When Rh3Si4 (Pnma) is calculated with r2SCAN, the net magnetic moment is 0.00 μB/atom.
We ran r2SCAN on pyrochlore bismuth stannate and found that its net magnetic moment is 0.00 μB/atom.